With TASK, we obtain for the (010) surface of IrAsTe (Pca2_1) (18.5 Å slab) an ionization potential of 4.91 eV.
Calculations on the (100) surface of AgSbS2 (P4mm) (11.0 Å slab) with DFT-PBEsol yield an ionization potential of 4.84 eV.